DFT results

We ran DFT-r2SCAN on the point defect Mn_Nb in diniobium carbide (P-3m1) (on 1 of 18 sublattice sites) and found that its unit-cell parameter a is 3.123 Å, its c is 4.960 Å, its average bond length at the dopant site (3 nearest neighbors) is 2.167 Å and its relative change in volume per atom is -1.063 %. We ran DFT-r2SCAN on Au3 La4 Li1 (Pmm2) and found that its V/N is 28 Å³ per atom. When a (100)-oriented surface of H1 K1 Pd1 (Cmcm) (film thickness 10.9 Å) is calculated with MACE-MPA-0 (machine-learned potential), the surface energy γ is 0.3 J m⁻². We ran DFT-r2SCAN on Si (P21/m) and found that its calculated smallest direct gap is 0.440 eV. Measurements on Si (Fd-3m) find a smallest direct gap of 3.35 eV (298 K, unstrained, E0' transition at zone centre). We ran HSE06+D3(BJ) on Sb2AsS2 (C2/m) and found that its calculated largest energy gap near the Fermi level is 0.333 eV and its calculated electronic gap between occupied and empty levels is 0.333 eV. When the (11-20) surface of NaRhS2 (P-3m1) (7.2 Å film) is calculated with HSE12s, the calculated smallest direct gap is 1.522 eV. When the point defect Mn_As in cadmium diarsenide (I4122) (on 1 of 16 sublattice sites) is calculated with DFT-PBEsol, the substitution energy is 2.2 eV. We ran DFT-PBEsol on As2 Ti1 Zr1 (P-3m1) and found that its V/N is 18 Å³ per atom. We ran r²SCAN+rVV10 on a (010)-oriented surface of orthorhombic nickel germanide (Pnma) (film thickness 3.4 Å) and found that its density of states within about 0.4 eV of the Fermi energy is 0.683 states/eV per atom. When the point defect P_N in Ge3 N1 Zr5 (P63/mcm) (on 1 of 4 sublattice sites) is calculated with SG4 (remark: doubtful: it includes the strain energy of another functional's geometry), the substitution energy is 1.4 eV. We ran vdW-DF-C09 on Ca1 Cs2 S2 Se2 Zn2 (C2/m) and found that its formation energy per atom is -1.5 eV/atom. When K2 Ni4 Se3 Te1 (Amm2) is calculated with HISS (remark: doubtful: it relaxed to a cell whose proportions differ from the given one's by over 8%), the V/N is 22 Å³ per atom. We ran r²SCAN+rVV10 on Cl1 I1 Se8 Ta2 (P1) and found that its density of states within about 0.4 eV of the Fermi energy is 0.380 states/eV per atom. When a (100)-oriented surface of PbFCl-type gadolinium oxychloride (film thickness 7.8 Å) is calculated with DFT-PBEsol, the average distance from each atom to its closest neighbor is 2.412 Å, the distance between the top and bottom atomic planes of the slab is 5.995 Å and the shortest interatomic distance d_min is 2.154 Å. When As1 Ga6 N5 (P31m) is calculated with DFT-PBEsol, the electron effective mass is 0.13 m0. When Ni2 Te3 Ti1 (P21/m) is calculated with r²SCAN+rVV10, the density of states within about 0.4 eV of the Fermi energy is 0.764 states/eV per atom. When V substituting for Hf (next to 2 S and 4 Se) in a sheet of Hf2Zr3S7Se3 (1 in 4) is calculated with TASK, the E_vac − E_VBM is 6.3 eV. When a (110)-oriented surface of Mo1 Nb5 (P4/mmm) (film thickness 4.6 Å) is calculated with DFT-r2SCAN, the average distance from each atom to its closest neighbor is 2.643 Å, the distance between the top and bottom atomic planes of the slab is 2.168 Å and the shortest interatomic distance d_min is 2.590 Å. When RhAsP (P21/c) is calculated with DFT-HSE06, the calculated smallest direct gap is 1.006 eV. When a (010)-oriented surface of Hf1 K1 O3 (C2/c) (film thickness 11.4 Å) is calculated with rMS-RPBEl (remark: doubtful: the gap is so narrow that the bands may be crossed or inverted), the calculated band gap is 0.1 eV. We ran r²SCAN+SOC on a (110)-oriented surface of Rh5 Si1 Zn4 (P4/mmm) (film thickness 4.2 Å) and found that its workfunction is 4.8 eV. When the point defect V_Ti^{0} in Co1 Cr1 Ti2 (P4/mmm) (32-site supercell, all Δμ = 0 relative to the elemental phases) is calculated with DFT-r2SCAN, the defect formation enthalpy ΔH_f is 1.4 eV. When Nb3 O15 Sr5 V1 (P3m1) is calculated with DFT-r2SCAN (remark: doubtful), the hole effective mass m_h* harmonically averaged over directions is 1.412 m0. When a (11-20)-oriented surface of Hf1 In2 Pd4 Zr1 (P-6m2) (film thickness 11.2 Å) is calculated with DFT-HSE06, the workfunction is 4.3 eV.